First-principles data

compound	space group	system	theory	volume [Å³/atom]
Si2GeSn	Pmm2	+0.75% biaxial strain in the (001) plane	rev-vdW-DF2	25